{"compound": "In2Ga4P5As", "space_group": "P3m1, No. 156", "system": "Si substituting for Ga (Si(Ga)) (site 2 of 4), 1-in-16 replacement", "method": "DFT-LDA", "theoretical energy separation between the highest filled and lowest empty states [eV]": 0.000}
{"compound": "Sn5Ge6Si5", "space_group": "P1", "system": "neutral Ge vacancy (site 2 of 6), 32-atom cell", "method": "hybrid DFT (HSE06)", "theoretical energy separation between the highest filled and lowest empty states [eV]": 0.000}
{"compound": "Cd4HgSeTe4", "space_group": "Cm", "system": "neutral Hg-on-Cd antisite (next to 4 Te), 30-atom cell", "method": "DFT-LDA", "theoretical energy separation between the highest filled and lowest empty states [eV]": 0.000}
{"compound": "In4GaAlP6 (indium gallium aluminum phosphide)", "space_group": "P3m1, No. 156", "system": "neutral P vacancy (V(P)) (site 4 of 6), 48-atom simulation cell", "method": "DD-RSH-CAM", "theoretical energy separation between the highest filled and lowest empty states [eV]": 0.000}
{"compound": "In2ZrF6 (indium zirconium fluoride)", "space_group": "C2/m, No. 12", "system": "O substituting for F (O(F)) (site 1 of 2), 1-in-18 replacement", "method": "HISS", "theoretical energy separation between the highest filled and lowest empty states [eV]": 1.483, "total spin moment per cell [Bohr magnetons]": 1, "largest atomic spin magnetic moment [Bohr magnetons]": 0.138}
{"compound": "ZnN6 (zinc nitride)", "space_group": "C2, No. 5", "system": "Ge substituting for N (Ge(N)) (site 6 of 8), 1-in-48 replacement", "method": "N12", "theoretical energy separation between the highest filled and lowest empty states [eV]": 0.643}
{"compound": "BaTiV2O8 (barium titanium vanadium oxide)", "space_group": "P-3m1, No. 164", "system": "Br substituting for O (Br(O)) (1-fold site), 1-in-24 replacement", "method": "M08-SO", "theoretical energy separation between the highest filled and lowest empty states [eV]": 5.859, "total spin moment per cell [Bohr magnetons]": 1, "largest atomic spin magnetic moment [Bohr magnetons]": 0.914}
{"compound": "Ga2Al2P3As", "space_group": "P3m1", "system": "neutral P-on-Al antisite (next to 4 P), 32-atom cell", "method": "PBEsol+D3", "theoretical energy separation between the highest filled and lowest empty states [eV]": 0.000}
{"compound": "stannite CZGeSe", "space_group": "I-42m, No. 121", "system": "Sb substituting for Zn (Sb(Zn)), 1-in-4 replacement", "method": "PBEsol+U", "theoretical energy separation between the highest filled and lowest empty states [eV]": 0.000}
{"compound": "MgMn5O8 (magnesium manganese oxide)", "space_group": "I-4m2, No. 119", "system": "Fe substituting for Mn (Fe(Mn)) (site 1 of 2), 1-in-10 replacement", "method": "hybrid DFT (HSE06)", "remark": "not the ground state", "theoretical energy separation between the highest filled and lowest empty states [eV]": 1.616, "total spin moment per cell [Bohr magnetons]": 41, "largest atomic spin magnetic moment [Bohr magnetons]": 4.520}
{"compound": "In2Ga4PAs5", "space_group": "Cm, No. 8", "system": "neutral As vacancy (V(As)) (site 5 of 5), 36-atom simulation cell", "method": "r²SCAN0", "theoretical energy separation between the highest filled and lowest empty states [eV]": 0.000}
{"compound": "SnGe (tin germanide)", "space_group": "P-6m2, No. 187", "system": "neutral antisite Sn on the Ge sublattice (Sn(Ge)) (site 1 of 3), 36-atom simulation cell", "method": "DFT (r2SCAN)", "theoretical energy separation between the highest filled and lowest empty states [eV]": 0.000}